Computed values

Q: What does r²SCAN on HSE06 geometries give for Mg_B–V_N in h-BN (space group P63/mmc) (at the measured lattice, charge +1, spin 1/2, about Cs symmetry, nucleus: Mg with 3 N at 1.98 to 2.19 Å, part of the defect, 1.98 Å from the atom with the most spin)?
A: The quadrupole coupling eQVzz/h of ²⁵Mg is -8.04 MHz and the net spin on the atom (in its Voronoi cell) is 0.003 electrons.

Q: What does DFT-HSE06 give for As_Si–Mg_Si in 4H-SiC (space group P63mc) (4H polytype, charge 0, spin 1/2, on the quasi-cubic site of Si and the quasi-cubic site of Si, about C1 symmetry, nucleus: Mg with 4 C at 2.06 to 2.17 Å, part of the defect, 2.17 Å from the atom with the most spin)?
A: The quadrupole coupling eQVzz/h of ²⁵Mg is 16.4 MHz, the field-gradient asymmetry η is 0.21, the net spin on the atom (in its Voronoi cell) is 0.056 electrons, the net s spin on the atom (in its PAW sphere) is -0.001 electrons, the net p spin on the atom (in its PAW sphere) is 0.017 electrons and the net d spin on the atom (in its PAW sphere) is 0.006 electrons.

Task: estimate the DD-PBE0 on HSE06 geometries result for Mg_Al–Y_Al in 2H-AlN (charge +1, spin 1, about C1 symmetry, nucleus: Mg with 4 N at 1.96 to 2.11 Å, part of the defect, 2.1 Å from the atom with the most spin).
Answer: quadrupole coupling eQVzz/h of ²⁵Mg -16.5 MHz and net spin on the atom (in its Voronoi cell) 0.034 electrons

Q: What does r²SCAN on HSE06 geometries give for Hf_Al–Mg_Al in α-Al2O3 (charge +1, spin 1/2, about C1 symmetry, nucleus: Mg with 6 O at 1.89 to 2.36 Å, part of the defect, 2.36 Å from the atom with the most spin)?
A: The quadrupole coupling eQVzz/h of ²⁵Mg is 10.3 MHz and the net spin on the atom (in its Voronoi cell) is 0.004 electrons.

Q: What does DFT-HSE06 give for Mn_Mg in MgO (space group Fm-3m) (charge 0, spin 5/2, about Oh symmetry, nucleus: Mg with 6 O at 2.06 to 2.11 Å, 4.22 Å from the atom with the most spin, mean of 6 alike)?
A: The quadrupole coupling eQVzz/h of ²⁵Mg is -1.89 MHz, the field-gradient asymmetry η is 0.00, the net spin on the atom (in its Voronoi cell) is 0.004 electrons, the net s spin on the atom (in its PAW sphere) is 0.001 electrons and the net p spin on the atom (in its PAW sphere) is 0.001 electrons.

Q: What does PBEsol on HSE06 geometries give for Mg_Hf–Y_Hf in HfZrO4 (space group Pc) (polar orthorhombic phase, Hf and Zr in alternate (001) planes, charge 0, spin 1/2, about C1 symmetry, nucleus: Mg with 6 O at 1.98 to 2.32 Å, part of the defect, 3.04 Å from the atom with the most spin) (remark: a lower, rearranged state exists)?
A: The quadrupole coupling eQVzz/h of ²⁵Mg is 8.93 MHz and the net spin on the atom (in its Voronoi cell) is 0.001 electrons.

Q: What does DD-PBE0 on HSE06 geometries give for Mg_In–P_In in zinc-blende InP (charge 0, spin 1/2, about C1 symmetry, nucleus: Mg with 4 P at 2.50 to 2.64 Å, part of the defect, 4.78 Å from the atom with the most spin)?
A: The quadrupole coupling eQVzz/h of ²⁵Mg is 4.87 MHz and the net spin on the atom (in its Voronoi cell) is 0.001 electrons.

Task: estimate the DFT-HSE06 result for Ca on Ga's site next to Mg on Ga's site in wurtzite GaN (space group P63mc) (charge 0, spin 1, about C1 symmetry, nucleus: Mg with 4 N at 2.00 to 2.09 Å, part of the defect, 2.09 Å from the atom with the most spin).
Answer: quadrupole coupling eQVzz/h of ²⁵Mg 11.3 MHz, field-gradient asymmetry η 0.31, net spin on the atom (in its Voronoi cell) 0.001 electrons, net s spin on the atom (in its PAW sphere) -0.002 electrons, net p spin on the atom (in its PAW sphere) -0.001 electrons and net d spin on the atom (in its PAW sphere) 0.002 electrons